At the r2SCAN-L level, Cs2Na2MgZnO4 [C2] shows a mean electron mass of 0.35 electron masses. At the DFT-r2SCAN level, AuBiW2O8 [P-1] shows a bulk modulus of 99 GPa. At the DFT-HSE06 level, LaTi2Zn [P4/mmm] (on the lattice of LaSc2Zn) shows a computed band gap of 0.0 eV. At the DFT-r2SCAN level, SiAsN [P213] shows an energy of formation of 0.1 eV per atom.